Computed values

When Li2B4O7 (I41cd) is measured, the size of the birefringence is 0.055 (at 1014 nm) and the refractive index is 1.613 (single crystal, at 546.07 nm, in the basal plane, 298 K). Within r2SCAN, of the electrons alone, at long wavelengths, Li₂B₄O₇ (I4₁cd) is found to have a Δn of 0.055 and an optical refractive index of 1.599.
Within r2SCAN, of the electrons alone, at long wavelengths, K₃NaNi₂Se₄ (Pmm2) is found to have a Δn of 1.006 and an optical refractive index of 2.455.
Within r2SCAN, of the electrons alone, NaLiPdSe2 (Cmc21) is found to have a Δn of 1.304.
Within r2SCAN, of the electrons alone, at long wavelengths, Ho(IO₃)₃ (R3̄) is found to have a Δn of 0.099 and an optical refractive index of 1.904.